PdGd2RaO5 in No. 127 by HSE06 => theoretical E_gap 3.86 eV